compound & case & functional & remark & ⁷¹Ga QCC (C_Q) [MHz] \\
\hline
glassy Ga$_{2}$O$_{3}$ & Ga atom (bonded to 4 O; 3.74 Å from the defect) at an O vacancy (charge 0; the missing O was bonded to 3 Ga; nearest metals Ga at 1.5 Å, Ga at 1.6 Å, Ga at 2.2 Å, Ga at 3.4 Å and Ga at 3.5 Å) & HSE06 on r²SCAN geometries & such values missed their lab check; a learned potential made the glass & 26.3 \\